Simulation summary

According to PBEsol, SnPd5 (Pmmn, #59) has a density of states within about 0.4 eV of the Fermi level of 0.760 states/eV per atom, a shear modulus (Hill average) of 53.28 GPa, a Young's modulus (Hill average) of 146.1 GPa, a Poisson's ratio (Hill average) of 0.371, a longitudinal speed of sound in a polycrystal of 4.693 km/s and a transverse speed of sound in a polycrystal of 2.125 km/s.

At the BEEF-vdW level, CuPt6Cr (I4/mmm, #139) shows a density of states within about 0.4 eV of the Fermi level of 1.063 states/eV per atom, a spin polarisation near the Fermi level of 16.38 % and a largest spin moment on one atom of 2.538 μB.

According to N12, GaAu2Se3 (Cc, #9) has a density of states within about 0.4 eV of the Fermi level of 0.433 states/eV per atom.

At the HISS level, SnCrS2 (R-3m, #166) (ferromagnetic alignment) shows a density of states within about 0.4 eV of the Fermi level of 0.133 states/eV per atom, a spin polarisation near the Fermi level of 16.83 % and a largest spin moment on one atom of 2.770 μB.

According to vdW-DF2, Sn2Rh (Pnma, #62) (under +5.4% shear between [001] and [100]) has a density of states within about 0.4 eV of the Fermi level of 0.484 states/eV per atom.

At the r2SCAN level, Ni2Co2Hf3Si5 (Pmm2, #25) (pressure: 8 GPa) shows a density of states within about 0.4 eV of the Fermi level of 0.535 states/eV per atom.

According to r2SCAN, PbO2 (Pnma, #62) (ε_[010] = +2%, uniaxial) (remark: doubtful: the average over energy may be far from the value at the Fermi level itself, and can even change the other way) has a density of states within about 0.4 eV of the Fermi level of 0.534 states/eV per atom.

According to r2SCAN+SOC, Sc4AsTeSe3 (P-1, #2) (P-1-ordered, unlike-pair fraction 39%) has a density of states within about 0.4 eV of the Fermi level of 0.348 states/eV per atom.

At the r2SCAN level, Au3NiHf8 (P4/mmm, #123) (in the Hf8NiCu3 lattice) shows a density of states within about 0.4 eV of the Fermi level of 0.459 states/eV per atom.

At the mTASK level, Cr4SbP7 (P1) (at 20 GPa) shows a density of states within about 0.4 eV of the Fermi level of 0.249 states/eV per atom.

At the AM05 level, Bi3Ca7O2 (I4/mmm, #139) shows a density of states within about 0.4 eV of the Fermi level of 0.422 states/eV per atom.

According to PBEsol, Ni6Co2FeMn3 (Pmm2, #25) ((001)-plane biaxial strain: -1%) has a density of states within about 0.4 eV of the Fermi level of 1.222 states/eV per atom, a spin polarisation near the Fermi level of 17.20 %, a largest spin moment on one atom of 2.690 μB, an energy relative to the unstrained cell of 3.097 meV/atom and a mean in-plane stress, positive in tension of -4.701 GPa.